Simulation summary

Q: What does DD-PBE0 + transition-state theory with r²SCAN prefactors give for H interstitial in low-density amorphous InGaZnO4 (5.24 g/cm³) (structure 6, 168 atoms per cell) (remark: a learned potential made the glass; the activation energy is too high, to judge by measurements)?
A: The lg(D / cm² s⁻¹) at 100 °C for q = +1 is -20.8, the lg(D / cm² s⁻¹) at 200 °C for q = +1 is -16.7, the lg(D / cm² s⁻¹) at 300 °C for q = +1 is -14.1 and the lg(D / cm² s⁻¹) at 400 °C for q = +1 is -12.2.

Task: estimate the DD-PBE0 + transition-state theory with r²SCAN prefactors result for H interstitial in amorphous In-Ga-Zn-O (In:Ga:Zn = 1:3:6) (structure 4, 154 atoms per cell) (remark: a learned potential made the glass; the activation energy is too high, to judge by measurements).
Answer: log10 of the defect diffusion coefficient in cm²/s at 100 °C, with the Fermi level at the CBM and trapping at charge -1 -30.9, log10 of the defect diffusion coefficient in cm²/s at 200 °C, with the Fermi level at the CBM and trapping at charge -1 -24.4, log10 of the defect diffusion coefficient in cm²/s at 300 °C, with the Fermi level at the CBM and trapping at charge -1 -20.2 and log10 of the defect diffusion coefficient in cm²/s at 400 °C, with the Fermi level at the CBM and trapping at charge -1 -17.2